Simulation summary

GGA-PBEsol gives a (110)-oriented slab of FeIr4Zn (t ≈ 8 Å, outermost Fe atoms replaced with Mn) a mean nearest-neighbor separation of 2.584 Å, a geometric thickness (center to center of the outermost atoms) of 6.130 Å and a first-neighbor distance from a substitutional site to the film's host atoms of 2.592 Å. r2SCAN+SOC predicts that a neutral zirconium-on-niobium antisite defect in C2N2NbZr3 (space group R-3m) (32-atom supercell, referenced to the pure elements) has a formation energy E_f of -0.64 eV. HSE06 gives BaRuO4 (space group I41/a) (remark: not the ground state) a calculated VBM–CBM gap of 2.12 eV. GGA-PBEsol predicts that an Ag3Co2Cu(11-20) slab (space group P3m1) (6.7-Å-thick slab) has a mean nearest-neighbor separation of 2.475 Å, a film thickness (nucleus to nucleus) of 5.764 Å and a minimum nearest-neighbour distance of 2.183 Å.